{"compound": "LuCuS2", "space_group": "P3m1", "method": "PBEsol", "remark": "without LO-TO splitting", "highest zone-center phonon frequency [cm-1]": 349}